DFT results

r2SCAN+rVV10 run on trigonal BiSiTe3 in P-31m finished: static dielectric constant = 26
r2SCAN+U, with HSE06's ε∞ run on orthorhombic Al2VO5 in Cmcm finished: static dielectric constant = 17
r2SCAN+U, with HSE06's ε∞ run on h-Fe3O4 in Cmcm finished: static dielectric constant = 44 [measured: Fe3O4 (magnetite, Fd-3m): static permittivity = 20 (298 K)]
r2SCANh run on hexagonal Ba3ZnTiWO9 in P6_3mc finished: static dielectric constant = 24
DFT (r2SCAN) run on LaGeBO5 in P31 finished: static dielectric constant = 11
r2SCAN+U, with HSE06's ε∞ run on spinel CoMn2O4 finished: static dielectric constant = 11
HSEsol run on orthorhombic Rb2CuTaS4 in Fddd finished: static dielectric constant = 7
DFT (r2SCAN) run on cubic InGa7As8 in F-43m finished: static dielectric constant = 14
r2SCANh run on Ba2NH in R-3m finished: static dielectric constant = 64
DFT (r2SCAN) run on cubic HfOS in P2_13 finished: static dielectric constant = 15
r2SCANh run on Sc4In2O9 in P-3c1 finished: static dielectric constant = 16
r2SCAN+U+rVV10, with HSE06's ε∞ run on triclinic Li7W5O16 in P1 finished: static dielectric constant = 21
DFT (r2SCAN) run on jadeite (NaAlSi2O6) in C2/c finished: static dielectric constant = 7 [measured: static permittivity = 10 (jadeite, 298 K)]
r2SCANh run on monoclinic LaB3O6 in C2/c finished: static dielectric constant = 9
r2SCANh run on tetragonal Ag2CdSiSe4 in I-42m finished: static dielectric constant = 10
r2SCANh run on perovskite CaSnO3 finished: static dielectric constant = 16 [measured: static permittivity = 14 (ceramic)]
r2SCANh run on monoclinic CuBSeS in Cc finished: static dielectric constant = 9
r2SCAN+rVV10 run on hexagonal Cs6PbSe4 in P6_3mc finished: static dielectric constant = 9
DFT (r2SCAN) run on orthorhombic BiMg2O2(PO4) in Cmcm finished: static dielectric constant = 15
hybrid DFT (HSE06) run on monoclinic Ni2V4O9 in Cc finished: static dielectric constant = 19
DFT (r2SCAN) run on monoclinic Li11ZrSb5 in Cm finished: static dielectric constant = 16
DFT (r2SCAN) run on pyrite-type SiN2 finished: static dielectric constant = 11
hybrid DFT (HSE06) run on ThTa2O7 in C2/m finished: static dielectric constant = 28
r2SCANh run on hexagonal BaAl2O4 in P6_3 finished: static dielectric constant = 11
hybrid DFT (HSE06) run on monoclinic Sm2Ge2O7 in C2/m finished: static dielectric constant = 11
PBE0 run on orthorhombic SrDy2O4 in Pnma finished: static dielectric constant = 20
DFT (r2SCAN) run on monoclinic Ba2Mg3F10 in C2/m finished: static dielectric constant = 10
DFT (r2SCAN) run on orthorhombic Zn2PN3 in Cmc2_1 finished: static dielectric constant = 10
r2SCANh run on In2SnO5 in Cmcm finished: static dielectric constant = 10
r2SCAN, with HSE06's ε∞ run on monoclinic BaAg(SO4)2 in C2/m finished: static dielectric constant = 8
r2SCANh run on tetragonal Mg2ZrO4 in P4_122 finished: static dielectric constant = 11
r2SCAN+U, with HSE06's ε∞ run on CuMoO4-III finished: static dielectric constant = 15